Computed values

Cd1 Mg1 S1 Se2 Zn1 [C2, no. 5] was studied in r²SCAN+D4 (remark: doubtful: it includes the strain energy of another functional's geometry), where its energy of mixing ΔE_mix (reference states: MgCdZnS3 and MgCdZnSe3, both in space group Imm2) equals 6.997 meV/atom.